Computed values

xieite (FeCr₂O₄), point defect Cr_Fe (q = 0), relative to the pure elements, supercell of 42 atoms by PBEsol => formation enthalpy -0.8 eV
wurtz-stannite AgCd2GaSe4 [Pmn21], neutral Ag vacancy, 32-atom cell, from the pure elements by PBEsol => formation enthalpy 1.0 eV
Hf₆CoIn₂ [#189] by r²SCAN => mass per unit volume 12.16 g/cm^3, average nearest-neighbor distance 2.795 angstrom, lattice parameter a 7.999 angstrom, c-axis lattice parameter 3.351 angstrom, mean bond length at the Hf site for 2-fold coordination 2.770 angstrom
La₈RuIrPt₂ [#10], point defect V_Pt (q = 0), relative to the pure elements, supercell of 24 atoms by HSE06 (remark: doubtful: it includes the strain energy of another functional's geometry) => formation enthalpy 2.9 eV
(110) SrY₄In₅ surface [#123], slab thickness = 10.6 Å by r²SCAN => work function 3.5 eV
IrNiSe₄ [#12], point defect Cl_Se (next to 2 Ir and 1 Ni), substitution level 1/24 by r²SCAN+D3(BJ) => lattice parameter a 11.82 angstrom, unit-cell edge length b 3.628 angstrom, c-axis lattice parameter 6.245 angstrom, ⟨dNN⟩ (dopant site, 3-fold coordination) 2.482 angstrom, relative change in volume per atom 0.445 %
Si₁₅C [#35], point defect Cᵢ (q = 0), supercell of 32 atoms by HSE06 => calculated largest energy gap near the Fermi level 0.741 eV, calculated energy gap between occupied and unoccupied states 0.741 eV
CsNa₂AgO₂ [#69] by r²SCAN => V/N 19 Å³/atom